DFT results

* Mg2GeO4 [P4122, No. 91], interstitial Cl: the study of a defect (r2SCAN, against HSE06's band edges) ΔEf of the defect at midgap under optimal growth conditions for its formation 5.37 eV, chlorine interstitial defect formation energy relative to the pure element, with the Fermi level at midgap 4.17 eV
* Nb2TeSe3I4 [P-1], interstitial H: the study of a defect (r2SCAN+rVV10, against HSE06's band edges) ΔEf of the defect at midgap under optimal growth conditions for its formation 1.64 eV, E_f(H_i⁺, EF = E_VBM) 1.45 eV
* MgHfO3 [R3c, No. 161], interstitial Cl: the study of a defect (r2SCAN, against HSE06's band edges) ΔEf of the defect at midgap under optimal growth conditions for its formation 5.04 eV, chlorine interstitial defect formation energy relative to the pure element, with the Fermi level at midgap 3.84 eV
* double perovskite Ca2AlNbO6, interstitial Co: the study of a defect (r2SCAN, against HSE06's band edges) ΔEf of the defect at midgap under optimal growth conditions for its formation 3.04 eV, cobalt interstitial defect formation energy relative to the pure element, with the Fermi level at midgap 3.04 eV
* Cs2PdTe2 [Pmmn], interstitial H: the study of a defect (r2SCAN+rVV10, against HSE06's band edges, with one trapped carrier's self-interaction removed) ΔEf of the defect at midgap under optimal growth conditions for its formation 1.56 eV
* SrO [P63/mmc, No. 194], N substitutional on O: the study of a defect (r2SCAN, against HSE06's band edges) ΔEf of the defect at midgap under optimal growth conditions for its formation 1.25 eV
* CuMgGa2Si3BN8 [Pc, No. 7], Fe substitutional on Ga: the study of a defect (r2SCAN, against HSE06's band edges) ΔEf of the defect at midgap under optimal growth conditions for its formation 0.09 eV
* Ti2Pt2PbSn [P-4m2, No. 115], interstitial H: the study of a defect (r2SCAN+rVV10, against HSE06's band edges) ΔEf of the defect at midgap under optimal growth conditions for its formation 1.57 eV
* Sm2Zr2O5SeS [P4/nmm, No. 129], N substitutional on O: the study of a defect (r2SCAN, against HSE06's band edges) ΔEf of the defect at midgap under optimal growth conditions for its formation 0.45 eV
* K2Pb2Ti2O7 [P-3], Ba on K's site: the study of a defect (r2SCAN, against HSE06's band edges, with one trapped carrier's self-interaction removed) ΔEf of the defect at midgap under optimal growth conditions for its formation -0.11 eV
* wurtzite BeTe [P63mc], interstitial H: the study of a defect (r2SCAN, against HSE06's band edges) ΔEf of the defect at midgap under optimal growth conditions for its formation 1.62 eV
* ZnGa2GeN4 [Pmn21, No. 31], Mg substitutional on Ga: the study of a defect (r2SCAN, against HSE06's band edges, with one trapped carrier's self-interaction removed) ΔEf of the defect at midgap under optimal growth conditions for its formation 1.13 eV